HSE predicts that Sr2PtH4 [I4/mmm] (-1% biaxial strain in the (001) plane) has a strain normal to the (001) plane of 0.545 %.
MACE-MPA-0 (machine-learned potential) predicts that HfTiNbGa [P4mm, #99] has a lowest optical phonon at the zone centre (negative if imaginary) of 100.7 cm⁻¹.